Calculated properties

1. monoclinic HfO2, niobium dopant on a hafnium site complexed with an oxygen monovacancy, charge -3, spin 1, on the O site with 3 Hf at a mean 2.08 Å, about C1 symmetry, nucleus: O with 3 Hf at 2.07 to 2.15 Å, 2.83 Å from the atom with the most spin: r2SCAN on HSE06 geometries (remark: the ground state is unsure) ¹⁷O quadrupole coupling constant 1.62 MHz, integrated spin magnetization in the atom's Voronoi volume 0.025 electrons
2. β-Ga2O3 (C2/m), C on O's site next to Ge on Ga's site, charge 0, spin 1/2, on the Ga site with 4 O at a mean 1.84 Å and the O site with 3 Ga at a mean 1.87 Å, about C1 symmetry, nucleus: O with 3 Ga at 1.85 to 1.94 Å, 2.96 Å from the atom with the most spin: r2SCAN on HSE06 geometries ¹⁷O quadrupole coupling constant 6.46 MHz, integrated spin magnetization in the atom's Voronoi volume 0.033 electrons